## zincblende SiGe, B–vacancy defect pair (B_Si–V_Si), an ordered alloy, charge -1, Cs symmetry
RPBE at r²SCAN's lattice results
remark: another spin is lower in r2SCAN
mean distance from B to 3 Ge neighbours (for the defect's B, 64-site cell, one k-point): 2.127 Å